compound & case & method & remark & result \\
\hline
gaseous MoO(OEt)⁻ & triplet, anion of: ethoxooxomolybdenum & ωB97M-V//ωB97X-D3(BJ) & the singlet is spin-contaminated, so the true gap is probably about twice this & singlet–triplet electronic energy gap (E$_{S}$ − E$_{T}$) 0.39 eV \\
gaseous CrBr3⁺ & triplet, cation of: chromium tribromide & B2GP-PLYP-D3(BJ)//ωB97X-D3(BJ) & the singlet is spin-contaminated, so the true gap is probably about twice this; a ground state's spin is unsure & singlet–triplet electronic energy gap (E$_{S}$ − E$_{T}$) -0.56 eV \\
gaseous PtI⁺ & triplet, cation of: platinum monoiodide & PBE0-D3(BJ)//ωB97X-D3(BJ) & the singlet is spin-contaminated, so the true gap is probably about twice this; the ion may have a lower form & singlet–triplet electronic energy gap (E$_{S}$ − E$_{T}$) 0.09 eV \\
gaseous Ge2 & name: digermanium & r2SCAN-D4//ωB97X-D3(BJ) & the singlet is spin-contaminated, so the true gap is probably about twice this & singlet–triplet electronic energy gap (E$_{S}$ − E$_{T}$) 0.14 eV \\
gaseous ZrF(OH) & name: fluoro(hydroxo)zirconium & B2GP-PLYP-D3(BJ)//ωB97X-D3(BJ) & the singlet is spin-contaminated, so the true gap may differ much; a ground state's spin is unsure & singlet–triplet electronic energy gap (E$_{S}$ − E$_{T}$) 0.10 eV \\
gaseous ReMe4⁺ & triplet, cation of: tetramethylrhenium & r2SCAN-D4//ωB97X-D3(BJ) & the singlet is spin-contaminated, so the true gap is probably about twice this & singlet–triplet electronic energy gap (E$_{S}$ − E$_{T}$) 0.48 eV \\
gaseous ReF3 & name: rhenium trifluoride & B2GP-PLYP-D3(BJ)//ωB97X-D3(BJ) & the singlet is spin-contaminated, so the true gap is probably about twice this & singlet–triplet electronic energy gap (E$_{S}$ − E$_{T}$) 0.43 eV \\
gaseous OsCp⁻ & triplet, anion of: (cyclopentadienyl)osmium & PBE0-D3(BJ)//ωB97X-D3(BJ) & the singlet is spin-contaminated, so the true gap is probably about twice this; a ground state's spin is unsure & singlet–triplet electronic energy gap (E$_{S}$ − E$_{T}$) 0.12 eV \\
gaseous Rh(OMe)2⁻ & triplet, rearranged, anion of: dimethoxorhodium & B2GP-PLYP-D3(BJ)//ωB97X-D3(BJ) & - & singlet–triplet electronic energy gap (E$_{S}$ − E$_{T}$) 0.36 eV \\
gaseous TaEtCl⁺ & triplet, rearranged, cation of: chloro(ethyl)tantalum & PBE0-D3(BJ)//ωB97X-D3(BJ) & the singlet is spin-contaminated, so the true gap is probably about twice this & singlet–triplet electronic energy gap (E$_{S}$ − E$_{T}$) 0.17 eV \\
gaseous IrO⁻ & triplet, anion of: iridium monoxide & B2GP-PLYP-D3(BJ)//ωB97X-D3(BJ) & the singlet is spin-contaminated, so the true gap is probably about twice this & singlet–triplet electronic energy gap (E$_{S}$ − E$_{T}$) 0.28 eV \\
gaseous TiCl3⁻ & triplet, anion of: titanium trichloride & ωB97M-V//ωB97X-D3(BJ) & the singlet is spin-contaminated, so the true gap is probably about twice this & singlet–triplet electronic energy gap (E$_{S}$ − E$_{T}$) 0.26 eV \\
gaseous IrClBr2 & name: dibromochloroiridium & B2GP-PLYP-D3(BJ)//ωB97X-D3(BJ) & - & singlet–triplet electronic energy gap (E$_{S}$ − E$_{T}$) 0.18 eV; electronic energy difference E(quintet) − E(triplet) 0.44 eV \\
gaseous Ni(dmamp)⁺ & triplet, cation of: (1-dimethylamino-2-methyl-2-propoxo)nickel & ωB97M-V//ωB97X-D3(BJ) & the singlet is spin-contaminated, so the true gap may differ much & singlet–triplet electronic energy gap (E$_{S}$ − E$_{T}$) 0.33 eV \\
gaseous Ru(OMe)3⁻ & triplet, anion of: trimethoxoruthenium & PBE0-D3(BJ)//ωB97X-D3(BJ) & a ground state's spin is unsure & singlet–triplet electronic energy gap (E$_{S}$ − E$_{T}$) 0.11 eV; electronic energy difference E(quintet) − E(triplet) 0.26 eV \\
gaseous MoMeCl2⁺ & triplet, cation of: dichloro(methyl)molybdenum & ωB97M-V//ωB97X-D3(BJ) & the singlet is spin-contaminated, so the true gap is probably about twice this & singlet–triplet electronic energy gap (E$_{S}$ − E$_{T}$) 0.32 eV \\
gaseous MoEtCl4⁻ & triplet, anion of: tetrachloro(ethyl)molybdenum & ωB97M-V//ωB97X-D3(BJ) & the singlet is spin-contaminated, so the true gap is probably about twice this & singlet–triplet electronic energy gap (E$_{S}$ − E$_{T}$) 0.36 eV \\
gaseous IrFCl2 & name: dichlorofluoroiridium & B2GP-PLYP-D3(BJ)//ωB97X-D3(BJ) & the singlet is spin-contaminated, so the true gap is probably about twice this & singlet–triplet electronic energy gap (E$_{S}$ − E$_{T}$) 0.31 eV \\
gaseous V(O)Me2⁻ & triplet, anion of: dimethyloxovanadium & B2GP-PLYP-D3(BJ)//ωB97X-D3(BJ) & the singlet is spin-contaminated, so the true gap is probably about twice this & singlet–triplet electronic energy gap (E$_{S}$ − E$_{T}$) 0.35 eV \\
gaseous TiF(OH) & name: fluoro(hydroxo)titanium & r2SCAN-D4//ωB97X-D3(BJ) & the singlet is spin-contaminated, so the true gap is probably about twice this & singlet–triplet electronic energy gap (E$_{S}$ − E$_{T}$) 0.60 eV \\
gaseous NiH⁻ & triplet, anion of: nickel monohydride & r2SCAN-D4//ωB97X-D3(BJ) & the singlet is spin-contaminated, so the true gap is probably about twice this; a ground state's spin is unsure & singlet–triplet electronic energy gap (E$_{S}$ − E$_{T}$) 0.20 eV \\
gaseous NiCl⁺ & triplet, cation of: nickel monochloride & B2GP-PLYP-D3(BJ)//ωB97X-D3(BJ) & the singlet is spin-contaminated, so the true gap is probably about twice this & singlet–triplet electronic energy gap (E$_{S}$ − E$_{T}$) 0.69 eV \\
gaseous N(OH) & name: hydroxonitrogen & ωB97M-V//ωB97X-D3(BJ) & the singlet is spin-contaminated, so the true gap may differ much & singlet–triplet electronic energy gap (E$_{S}$ − E$_{T}$) 0.44 eV \\
gaseous Ni(NMe2)⁻ & triplet, anion of: (dimethylamido)nickel & PBE0-D3(BJ)//ωB97X-D3(BJ) & the singlet is spin-contaminated, so the true gap is probably about twice this; a ground state's spin is unsure & singlet–triplet electronic energy gap (E$_{S}$ − E$_{T}$) 0.24 eV \\
gaseous RhFCl2 & name: dichlorofluororhodium & B2GP-PLYP-D3(BJ)//ωB97X-D3(BJ) & - & singlet–triplet electronic energy gap (E$_{S}$ − E$_{T}$) 0.18 eV; electronic energy difference E(quintet) − E(triplet) 0.48 eV \\
gaseous OsBr3⁺ & triplet, cation of: osmium tribromide & PBE0-D3(BJ)//ωB97X-D3(BJ) & the singlet is spin-contaminated, so the true gap is probably about twice this & singlet–triplet electronic energy gap (E$_{S}$ − E$_{T}$) 0.31 eV \\
gaseous TaCl2⁺ & triplet, cation of: tantalum dichloride & r2SCAN-D4//ωB97X-D3(BJ) & the singlet is spin-contaminated, so the true gap is probably about twice this & singlet–triplet electronic energy gap (E$_{S}$ − E$_{T}$) 0.18 eV \\
gaseous Mo(NH2)3⁺ & triplet, cation of: triamidomolybdenum & B2GP-PLYP-D3(BJ)//ωB97X-D3(BJ) & the singlet is spin-contaminated, so the true gap is probably about twice this & singlet–triplet electronic energy gap (E$_{S}$ − E$_{T}$) 0.32 eV \\
gaseous ZrMe⁺ & triplet, cation of: methylzirconium & PBE0-D3(BJ)//ωB97X-D3(BJ) & the singlet is spin-contaminated, so the true gap is probably about twice this & singlet–triplet electronic energy gap (E$_{S}$ − E$_{T}$) 0.22 eV \\
gaseous Nb(NtBu)H2⁺ & triplet, rearranged, cation of: (tert-butylimido)dihydridoniobium & ωB97M-V//ωB97X-D3(BJ) & a ground state's spin is unsure & singlet–triplet electronic energy gap (E$_{S}$ − E$_{T}$) 0.20 eV \\
gaseous RuClBr2⁺ & triplet, cation of: dibromochlororuthenium & PBE0-D3(BJ)//ωB97X-D3(BJ) & the singlet is spin-contaminated, so the true gap is probably about twice this; a ground state's spin is unsure & singlet–triplet electronic energy gap (E$_{S}$ − E$_{T}$) 0.36 eV \\
gaseous TaO⁺ & triplet, cation of: tantalum monoxide & PBE0-D3(BJ)//ωB97X-D3(BJ) & the singlet is spin-contaminated, so the true gap is probably about twice this & singlet–triplet electronic energy gap (E$_{S}$ − E$_{T}$) 0.20 eV \\